Computed values

harmonic transition-state theory on RPBE//rev-vdW-DF2 predicts that the elementary step cyclo[CCHCH(O)CHCHCH]* → cyclo[CCCH(O)CHCHCH]* + H* on the Ru(101̄5) surface has a log10 of the rate constant of the forward reaction in s⁻¹ at 200 °C of 10.6, a log10 of the rate constant of the forward reaction in s⁻¹ at 300 °C of 11.1, a log10 of the rate constant of the forward reaction in s⁻¹ at 400 °C of 11.4 and a log10 of the reverse rate coefficient in s⁻¹ per surface site at 300 °C, for unit coverages of the reacting species of 6.6. harmonic transition-state theory on optB88-vdW//rev-vdW-DF2 gives CNH* → CN* + H* on Al/Co-terminated CoAl(110) (remark: the same calculation in rev-vdW-DF2 missed its lab check on barriers) a log10 of the rate constant of the forward reaction in s⁻¹ at 200 °C of 8.0, a log10 of the rate constant of the forward reaction in s⁻¹ at 300 °C of 8.9, a log10 of the rate constant of the forward reaction in s⁻¹ at 400 °C of 9.6 and a log10 of the reverse rate coefficient in s⁻¹ per surface site at 300 °C, for unit coverages of the reacting species of 3.9. ωB97M-V without VV10//ωB97X-D3(BJ) predicts that gaseous MoHF3 (name: trifluorohydridomolybdenum) (remark: not checked against measurements) has an electronic contribution to the mean static polarizability of 5.77 Å3. transition-state theory on optB88-vdW//r2SCAN+rVV10 gives the reaction O-H* + SiH3Me → O-SiH2Me* + H2 (SiH3Me = methylsilane) on amorphous HfO2 with 6.7 OH per nm² (1.19 nm² cell, gas at 10 Pa) (remark: not checked against measurements; one patch of a glass that a learned potential made; other bonds change too) an Arrhenius activation energy for desorption of the gaseous product at 250 °C of 0.01 eV and a log10 k in s⁻¹ for the product desorption step at 250 °C of 12.7. HSE06 predicts that Al on Zr's site next to C on O's site in HfZrO4 [Pc] (an ordered alloy, in its lowest form at each charge) (remark: not checked against measurements) has a hydrostatic strain-induced shift in formation energy for charge state q = +3 at ΔV/V = -1.5%, with E_F at the valence band maximum of 71 meV, a hydrostatic strain-induced shift in formation energy for charge state q = +3 at ΔV/V = +1.5%, with E_F at the valence band maximum of -93 meV, a strain-induced shift in formation energy under -2% in-plane biaxial strain on (001), q = +3, E_F = E_VBM of 179 meV, a strain-induced shift in formation energy under +2% in-plane biaxial strain on (001), q = +3, E_F = E_VBM of -318 meV, a ΔE^f (q = +3, E_F = E_v, σ ∥ [100], ε = -1%) of 73 meV and a ΔE^f (q = +3, E_F = E_v, σ ∥ [100], ε = +1%) of -69 meV. r2SCAN + a Boltzmann size-effect model predicts that Li₂AuGa [F4̄3m, No. 216] (single-crystalline, (111) top surface, in-plane current with I ⟂ [101̄], specularity parameter p = 0 at all surfaces) (remark: not checked against measurements; its bulk resistivity comes from a calculation that missed its lab check) has a square-wire resistivity at 295 K and 5 nm linewidth of 25.5 micro-ohm cm, a square-wire resistivity at 295 K and 10 nm linewidth of 16.8 micro-ohm cm and a square-wire resistivity at 295 K and 20 nm linewidth of 12.5 micro-ohm cm. LAK on r2SCAN geometries predicts that a Zn atom (bonded to 4 O; 3.76 Å from the defect) at an O vacancy holding one H (charge +1; as H on metal; the missing O was bonded to 1 Ga and 3 Zn; nearest metals Zn at 1.8 Å, Zn at 1.9 Å, Zn at 2.6 Å, Ga at 3.0 Å and In at 3.4 Å) in a-InGaZnO₄ (remark: such values missed their lab check; a learned potential made the glass) has a ⁶⁷Zn C_Q of 29.1 MHz. PBEsol on r2SCAN+rVV10 geometries gives a vacuum-separated ZrO₂ (001) slab containing 8 cation planes and constructed from the tetragonal structure (space group P42/nmc) (indices based on a 3.6 × 3.6 × 5.2 Å unit cell, F substituted for 2 O per 26 Å² on each face, 2 F per O removed) (remark: not checked against measurements) an E(parent bulk) − E(monoclinic P21/c bulk) of 78.7 meV per cation. r2SCAN + T-matrix and Boltzmann transport predicts that the Sn vacancy in cassiterite (SnO₂) (defects of charge -4 at 1×10²⁰ cm⁻³, no scattering by free electrons or holes, mean over crystal directions) (remark: this method missed its lab check on dopants that give free carriers; the defect's scattering is probably a little low; the change in the bonds probably reaches beyond the atoms calculated; a lower structure may have been missed; this charge state may not be the stable one) has a thermal conductivity (lattice part, 200 K) of 32.6 W/m-K, a thermal conductivity (lattice part, 400 K) of 19.6 W/m-K and a thermal conductivity (lattice part, 600 K) of 14.3 W/m-K. HSE06 gives HfReSi [P-62m] (r2SCAN structure) a resistivity–mean free path product for transport along a, constant-λ approximation of 58.9 ×10⁻¹⁶ Ω m², a product of bulk resistivity and electron mean free path for current along c, with constant mean free path of 20.2 ×10⁻¹⁶ Ω m² and a resistivity times electron mean free path (same λ for all states, from the directional mean of the conductivity) of 35.9 ×10⁻¹⁶ Ω m². r2SCAN with HSE06 band edges gives interstitial Mg in B-Ta2O5 [C2/c] (remark: a lower state may be missing; a further charge may be stable) a q_max (stable charge states) of 2 e and a lower limit of the stable charge states of 1 e. HSE06 on r2SCAN+rVV10 geometries gives cubic rocksalt (B1) AlN with magnesium and tin substituting 4.17% and 4.17% of the cations, respectively (fully relaxed, single Al₄₄Mg₂Sn₂N₄₈ SQS) (remark: this method missed its lab check) a calculated VBM–CBM gap (counting any defect levels) of 5.0 eV. RPBE//r2SCAN+rVV10 predicts that the reaction As4(g) → As4* (adsorption of a growth species) on clean Si(001)-(2×1) (surface supercell of 2.36 nm²) (remark: not checked against measurements) has an energy change on adsorption ΔE of -0.39 eV. harmonic transition-state theory on rev-vdW-DF2 predicts that the reaction CH3C(CH)CH3* → CH3C(C)CH3* + H* on W(110) (remark: this method missed its lab check on barriers) has a log10 of the rate constant of the forward reaction in s⁻¹ at 200 °C of 10.7, a log10 of the rate constant of the forward reaction in s⁻¹ at 300 °C of 11.2, a log10 of the rate constant of the forward reaction in s⁻¹ at 400 °C of 11.5 and a log10 of the reverse rate coefficient in s⁻¹ per surface site at 300 °C, for unit coverages of the reacting species of 5.5. r2SCAN+rVV10 predicts that the etch step (*NH)2(*O)Si(OH) + HF(g) → (*NH)2(*O)SiF + H2O(g) (HF replacing OH) on a-Si₂N₂O slab carrying 1.7 NH₂, 3.4 OH and 3.4 NH per nm² of surface (Si center, neighbors before reaction O (1.62 Å), O (1.66 Å), N (1.70 Å) and N (1.73 Å), scission of the 1.62 Å bond, 1.18 nm² cell) (remark: not checked against measurements; its edge-sharing tetrahedra may be unusually reactive; one patch of a glass that a learned potential made; one site of one small amorphous model; the surface is metastable, as it has a lower form) has an E(separated products) − E(separated reactants) of -0.28 eV, an energy of reaction from infinitely separated reactants to surface-bound products prior to desorption of -0.73 eV and a desorption energy E_des of the volatile product of 0.45 eV. HSE06 + Boltzmann transport with a constant mean free path predicts that Sr₃In₁₁ [Immm, No. 71] (r2SCAN-optimized geometry with lattice parameters a < b < c) (remark: the same calculation in r2SCAN missed its lab check) has an effective carrier density derived from the magnitude of the averaged Hall coefficient at 295 K of 8.96 ×10²² cm⁻³ and a Hall mobility μ_H at 295 K per nanometer of mean free path of 0.331 cm²/(V s). harmonic transition-state theory on r2SCAN+rVV10//rev-vdW-DF2 gives the reaction Hhfac* → hfac* + H* on Ir(211) (Hhfac: hexafluoroacetylacetone (enol), hfac: hexafluoroacetylacetonate) (remark: the same calculation in rev-vdW-DF2 missed its lab check on barriers) a log10 of the rate constant of the forward reaction in s⁻¹ at 200 °C of 5.7, a log10 of the rate constant of the forward reaction in s⁻¹ at 300 °C of 6.9, a log10 of the rate constant of the forward reaction in s⁻¹ at 400 °C of 7.9, a log10 of the reverse rate coefficient in s⁻¹ per surface site at 300 °C, for unit coverages of the reacting species of 1.8 and a log10 of the reactive sticking coefficient at 300 °C of 0.0. ωB97M-V with measured sublimation enthalpies gives the reaction MoF6(g) + 2 (CH3)3CNH2(g) → Mo(s) + 2 CH3C(CH2)CH3(g) + N2(g) + 6 HF(g) (remark: this method missed its lab check) an enthalpy change of the reaction at 298 K of 1.83 eV. r2SCAN+rVV10 gives one Ir adatom on free-standing monolayer 1H-MoS₂ with a 21.8° pentagon/heptagon tilt grain boundary (Mo-Mo bonded) (adatom at its adsorption site, supercell with 120 sheet atoms) (remark: the cell has a second, opposite boundary; the spin state depends on the k-mesh) an energy of the highest occupied state referenced to the atom-side vacuum level of -5.42 eV and a LUMO energy relative to the vacuum level on the atom's side of -5.24 eV. r²SCAN gives a Zn atom (bonded to 4 O; 2.99 Å from the defect) at an O vacancy (charge +2; the missing O was bonded to 1 In and 2 Ga; nearest metals Ga at 1.7 Å, Ga at 2.1 Å, In at 2.8 Å, Zn at 3.0 Å and Ga at 3.4 Å) in a-In–Ga–Zn–O with cation ratio In:Ga:Zn = 1:4:1 (remark: not checked against measurements; a learned potential made the glass; without the cell's charged background, about 0.2 eV higher per unit of positive charge; with the core hole its sign may differ) a Zn 1s BE shift (initial state only) vs. mean Zn BE of the defect-free film of 0.48 eV and an initial-state Zn 1s core-level binding energy shift relative to the same atom in the defect-free structure of 0.01 eV. ωB97M-V without VV10//ωB97X-D3(BJ) predicts that gaseous Ir(allyl)(CO)2 (name: (allyl)dicarbonyliridium) (remark: not checked against measurements) has an electronic contribution to the mean static polarizability of 15.4 Å3. r2SCAN with HSE06 band edges + a hydrogenic model with r2SCAN's band mass gives silicon-site hydrogen in β-MoSi₂ (under the most favourable growth conditions for the dopant, Δμ_H = -0.71 eV and Δμ_Si = -0.49 eV relative to the elemental phases) (remark: an unsure finite-size correction; not checked against measurements) an energy of formation for net charge -1 with the electron chemical potential at the VBM of 1.53 eV and an energy of formation for net charge -2 with the electron chemical potential at the VBM of 1.54 eV. ωB97X-D3(BJ) predicts that gaseous RhCp(CO)(PF3) (name: carbonyl(cyclopentadienyl)(trifluorophosphine)rhodium) has a zero point energy (ZPE) of 2.848 eV. transition-state theory with Eckart tunneling on ωB97M-V//ωB97X-D3(BJ) predicts that the gas-phase reaction Al(CH3CH(CH3)O)(CH3)2 + Si(O)(OSiH3)3 → Al(CH3CH(CH2)O)(CH3)2 + Si(OH)(OSiH3)3 (second reactant: a molecular model of a non-bridging oxygen, which is an Si-O radical; surface modeled: silica) (remark: not checked against measurements; in ωB97M-V at 300 °C it's limited by collisions, so only an upper bound; the pair has a much lower bound form, so the molecule may stay on the site instead; overstated, as the saddle lies below the reactants; the pair may be trapped as a complex) has a log10 rate constant (cm3 molecule-1 s-1, 100 °C, high-P limit) of -9.6, a log10 rate constant (cm3 molecule-1 s-1, 200 °C, high-P limit) of -9.5, a log10 rate constant (cm3 molecule-1 s-1, 300 °C, high-P limit) of -9.5 and a log10 rate constant (cm3 molecule-1 s-1, 400 °C, high-P limit) of -10.0.